We ran PBEsol on the band of the O-H stretch of hydrogen-bonded OH bonded to Si (3 modes per cell) at the reacting site after the step O-H* + HfCl4 → O-HfCl3* + HCl on α-quartz SiO<sub>2</sub>(0001) slab with geminal silanols at 9.7 per nm² (1.4 nm² surface cell) (remark: such values missed their lab check in r2SCAN+rVV10; the product may have lower forms) and found that its harmonic vibrational frequency (intensity-weighted average) is 3066 cm⁻¹.